Calculated properties

- (21-30)-oriented hexagonal ZrTiAl surface (#194): DFT-r2SCAN surface formation energy 2.08 J m⁻²
- (301)-oriented tetragonal Ta<sub>2</sub>Au surface (#136): DFT-r2SCAN surface formation energy 2.42 J m⁻²
- (100)-oriented tetragonal Na<sub>2</sub>BaGeO<sub>4</sub> surface (#121): DFT-r2SCAN surface formation energy 0.80 J m⁻²
- (120)-oriented tetragonal palladium(II) selenide surface (#84): DFT-r2SCAN surface formation energy 0.74 J m⁻²